Y2AlGaO6 (yttrium aluminum gallium oxide) (P2_1/c, No. 14)
functional: SCAN
remark: doubtful: it includes the strain energy of another functional's geometry
excess enthalpy over a mechanical mixture of Pnma YGaO3 and Pnma YAlO3: 4.512 meV per atom